Simulation summary

DFT (r2SCAN) run on full-Heusler TaCo2Si finished: largest site-resolved magnetic moment = 1.41 μ_B, magnetisation μ0M = 0.68 T, Fermi-level spin polarization magnitude = 65 %, FM stabilisation energy against the most favourable competing order = 7 meV per magnetic atom
DFT (r2SCAN) run on Ni4Co4Fe4Y [I4/mmm] finished: V/N = 12.3 Å3/atom